Computed values

Task: estimate the LAK on r2SCAN geometries result for an O atom (bonded to 2 In, 1 Ga and 1 Zn at 1.88 to 2.19 Å) in amorphous InGaZnO₄ (a-InGaZnO₄) (defect-free, quenched sample 2) (remark: such values missed their lab check; a learned potential made the glass).
Answer: quadrupole coupling C_Q of ¹⁷O 2.33 MHz

Task: estimate the HSE06 hybrid DFT result for the V_Si–Hᵢ pair in α-quartz silicon(IV) oxide (charge 0, spin 1/2, about C1 symmetry, nucleus: O with 1 O at 1.33 Å and 1 Si at 1.71 Å, part of the defect, 1.33 Å from the atom with the most spin).
Answer: isotropic ¹⁷O hyperfine coupling a -25.5 MHz, axial ¹⁷O hyperfine coupling b (A∥ = a + 2b) -49.2 MHz, quadrupole coupling eQVzz/h of ¹⁷O -12.8 MHz, field-gradient asymmetry η 0.20, net spin on the atom (in its Voronoi cell) 0.257 electrons and net s spin on the atom (in its PAW sphere) 0.004 electrons